r2SCAN+rVV10 run on RbH(100)/InGaO3(11-20) junction finished: work of separation = 1.24 J/m², shortest distance across = 1.85 Å, interface dipole = -2.33 eV